When the band of the rock of NH2 bonded to Si (5 modes per cell) at the reacting site before the step N-H* + Hf(NMe2)4 → N-Hf(NMe2)3* + HNMe2 on β-Si3N4(0001) (NH2: 6.0 nm⁻², NH: 6.0 nm⁻²) (in-plane cell area of 1.5 nm²) is calculated with PBEsol (remark: such values missed their lab check in r2SCAN+rVV10), the harmonic wavenumber (intensity-weighted mean) is 866 cm-1.